Q: What does r2SCAN+SOC give for HfFeZn2Ag2 [P-4m2] (2 + 2 superlattice)?
A: The electronic density of states near the Fermi level (within about 0.4 eV) is 0.549 states/eV per atom, the largest local spin magnetic moment μ_spin is 2.803 μB and the largest absolute orbital contribution to an atom's magnetic moment is 0.065 μB.